Computed values

crystal & case & functional & remark & result \\
\hline
a-InGaZnO$_{4}$ at a low density of 5.53 g/cm³ & O atom (bonded to 2 In and 1 Zn at 1.96 to 2.12 Å), defect-free, quenched sample 8 & LAK on r2SCAN geometries & such values missed their lab check; a learned potential made the glass & oxygen-17 quadrupolar coupling C_Q -3.64 MHz \\
methylated amorphous SiO$_{2}$ with 2.8 Si-CH$_{3}$/nm² and 1.4 OH/nm² (model of SiOCH) & reaction O-H* + SiH3(NSi2H6) → O-SiH3* + disilazane, 1.45 nm² cell & r2SCAN+rVV10 & one patch of a glass that a learned potential made; the slab may have a lower form & QTAIM charge of the reacting O atom at the transition state -1.58 e; QTAIM charge of the reacting H atom at the transition state 0.56 e; QTAIM charge of the reacting Si atom at the transition state 2.89 e; QTAIM charge of the reacting N atom at the transition state -2.23 e \\